Formula	Space group	Method	Conduction-band effective mass [m_e]
SnPbBi2O6	R-3	r²SCAN	0.66